Within RPBE, a single Mn adatom on Au(111) under 3% of biaxial tension (remark: not checked against measurements) is found to have a hopping diffusion barrier in the easiest direction of 0.066 eV and a barrier for exchange with a surface atom of 0.043 eV.
the aqueous cleavage of the Si-O bond of Si(OH)2F-OH by two HF (1 M pre-complexed etchant, +3 explicit H2O, associative route) was studied in LC-ωPBE-D3(BJ)/SMD//B3LYP-D4 (remark: this method missed its lab check; the change with temperature is unreliable), where its log10 of the Eyring rate per bond in s⁻¹ (80 °C, 1 mol/L of preassociated etchant) equals 4.5.
the reaction Ru(acac)2(CO)2* → Ru(acac)(CO)2* + acac* on Ru(0001) precovered with 5.7 NH per nm² (1.59 nm² cell, acac: acetylacetonate) was studied in RPBE//rev-vdW-DF2 (remark: DFT didn't follow the whole path; the reactant is unbound in this method, so this means little), where its activation barrier from the adsorbed reactant equals 0.72 eV.
The point defect Ni<sub>Ga</sub> in monoclinic Ga<sub>2</sub>O<sub>3</sub> (1×10²⁰ defects per cm³ on octahedral gallium sites, each of charge +1, ignoring scattering by free electrons and holes) was studied in r2SCAN + T-matrix and Boltzmann transport (remark: this method missed its lab check on dopants that give free carriers; the change in the bonds probably reaches beyond the atoms calculated), where its mean phonon-defect scattering rate from the mass change alone (1.5 THz) equals 0.011 ns⁻¹, its mean phonon-defect scattering rate from the mass change alone (2 THz) equals 0.039 ns⁻¹, its mean phonon-defect scattering rate from the mass change alone (3 THz) equals 0.20 ns⁻¹, its mean phonon-defect scattering rate from the mass change alone (4 THz) equals 1.6 ns⁻¹ and its mean phonon-defect scattering rate from the mass change alone (6 THz) equals 2.8 ns⁻¹.
The etch step (*Sb)2(*SbH)GaCl → the surface without it + GaCl(g) (GaCl leaving; once the site has reacted with 1 HCl) on bare GaSb(110) (1.58 nm² cell) was studied in r2SCAN+rVV10 (remark: it's only for a move to another site; the saddle may be that of another motion), where its zero-point correction to the activation barrier equals -0.04 eV.
gaseous ZnCl2(PH3) (name: dichloro(phosphine)zinc) was studied in G0W0@ωB97X-D3(BJ)//ωB97X-D3(BJ) (remark: not checked against measurements), where its binding energy of occupied level 2 (counted from the highest, with levels of like energy grouped) equals 10.9 eV, its binding energy of occupied level 3 (counted from the highest, with levels of like energy grouped) equals 11.3 eV, its binding energy of occupied level 4 (counted from the highest, with levels of like energy grouped) equals 12.0 eV, its binding energy of occupied level 5 (counted from the highest, with levels of like energy grouped) equals 13.9 eV, its binding energy of occupied level 6 (counted from the highest, with levels of like energy grouped) equals 15.7 eV and its binding energy of occupied level 7 (counted from the highest, with levels of like energy grouped) equals 17.7 eV.
The point defect Au<sub>Zr</sub> in monoclinic ZrO<sub>2</sub> (charge 0, spin 1/2, about C1 symmetry, nucleus: Zr with 7 O at 2.06 to 2.25 Å, 4.77 Å from the atom with the most spin) was studied in r2SCAN on HSE06 geometries (remark: this charge is never the stable one; the isotropic part is numerically unsure by about 3 MHz; the isotropic part lacks core polarization; in a test radical the isotropic part was over 25% off the all-electron value), where its isotropic ⁹¹Zr hyperfine coupling a equals -3.05 MHz.
Within r2SCAN on HSE06 geometries, the Na<sub>Mg</sub>-N<sub>O</sub> complex in MgO (charge +3, spin 1/2, about C1 symmetry, nucleus: O with 5 Mg at 2.02 to 2.14 Å and 1 Na at 2.27 Å, 2.47 Å from the atom with the most spin) is found to have a quadrupole coupling eQVzz/h of ¹⁷O of 1.21 MHz and a net spin on the atom (in its Voronoi cell) of 0.085 electrons.
Within PBE0-D3(BJ)/SMD//B3LYP-D4, Si–Ge bond cleavage in SiH<sub>2</sub>(OH)-GeH<sub>3</sub> (a cluster model of SiGe) by NH<sub>2</sub>O⁻ in aqueous solution (associative pathway, 3 additional explicit waters, etchant concentration 1 mol/L) (remark: this method missed its lab check) is found to have a Gibbs energy of the reactant complex relative to the separated reactants (25 °C) of -17.5 kJ/mol, a Gibbs energy of the first transition state relative to the separated reactants (Si-O forms and H transfer, 25 °C) of 16.2 kJ/mol, a Gibbs energy of the first intermediate relative to the separated reactants (adduct, 25 °C) of -10.7 kJ/mol, a Gibbs energy of the second transition state relative to the separated reactants (Si-Ge breaks, 25 °C) of -2.7 kJ/mol, a Gibbs energy of the second intermediate relative to the separated reactants (with the bond broken and a new group on the center, 25 °C) of -21.9 kJ/mol and a Gibbs energy of the third transition state relative to the separated reactants (H transfer, 25 °C) of -11.8 kJ/mol.
the aqueous cleavage of the Si-O bond of Si(OSiH3)2F-OSiH3 (a cluster model of SiO2) by NH2OH (by its O) (3 further explicit waters, etchant at 1 mol/L, associative path) was studied in ωB97M-V/SMD//B3LYP-D4 (remark: this method missed its lab check; in ωB97M-V/SMD it lies below a neighboring minimum, so is no barrier from that side), where its Gibbs energy of the second transition state relative to the separated reactants (H transfer, 25 °C) equals 70.7 kJ/mol and its Gibbs energy of the third transition state relative to the separated reactants (Si-O breaks, 25 °C) equals 71.9 kJ/mol.
initially bare GaN(10-10) after substitution of 6.1 N per nm², each by 3 F (0.99 nm² surface cell) was studied in r2SCAN+rVV10 (remark: a rebuilt layer, which a real surface needn't reach), where its shift of the vacuum level from the unmodified surface (against the potential deep in the slab) equals 2.72 eV.
Within DFT-HSE06, the V<sub>N</sub>-Ge<sub>Al</sub> complex in AlN (charge +1, spin 1/2, about Cs symmetry, nucleus: N with 4 Al at 1.86 to 1.90 Å, 4.77 Å from the atom with the most spin, mean of 2 alike) is found to have an isotropic ¹⁴N hyperfine coupling a of 13.8 MHz, an axial ¹⁴N hyperfine coupling b (A∥ = a + 2b) of 2.11 MHz, a quadrupole coupling eQVzz/h of ¹⁴N of 0.14 MHz, a field-gradient asymmetry η of 0.34, a net spin on the atom (in its Voronoi cell) of 0.045 electrons and a net s spin on the atom (in its PAW sphere) of 0.005 electrons.
The removal of one surface atom as CO2(g) on diamond(100)-(2×1), with one H on each dimer atom, after adsorbing 15.8 O per nm² (1.01 nm² surface cell) was studied in HSE06//r2SCAN+rVV10 (remark: not checked against measurements; an upper bound), where its removal energy (at the easiest site found, with any ligands taken from the surface) equals 2.97 eV.
Within rev-vdW-DF2, the band of the Si-O stretch of OH bonded to Al and Si (one mode per cell) at the reacting site after the step Al-O-H* + HfCl4 → Al-O-HfCl3* + HCl (earlier: AlMe3 monomer binds at O-H and loses Me as CH4, then H2O replaces the grafted group's Me with OH, releasing CH4 (twice)) on α-cristobalite SiO<sub>2</sub>(101) with a single-silanol density of 4.9 nm⁻² (cell area 1.6 nm²) (remark: such values missed their lab check in r2SCAN+rVV10; the product may have lower forms) is found to have a harmonic wavenumber of 819 cm-1.
4H-SiC:Tl (P63mc, 1.56% of Si sites, [Tl] = 7.6×10²⁰ cm⁻³) (uncharged dopants in a regular array, each on a hexagonal site next to 4 carbon atoms, r2SCAN lattice as before doping, 3m symmetry at the dopant, SOC ignored) was studied in TASK on r2SCAN geometries (remark: not checked against measurements; another form is close in energy, and other methods may prefer it; its carriers are neither clearly free nor bound), where its shift of the conduction band edge on doping (aligned at the host's cores) equals 0.068 eV, its spectral weight kept by the conduction band edge equals 97 %, its share of the conduction band edge on Tl equals 0.9 % and its spin splitting of the conduction band edge (minority minus majority) equals 0.005 eV.
one molybdenum atom on an unsupported 1H-MoS<sub>2</sub> monolayer with two neighbouring columns of sulfur removed was studied in r2SCAN+rVV10 (remark: not checked against measurements; leaving the opening costs more), where its barrier to pass through the sheet from its deepest site equals 1.70 eV.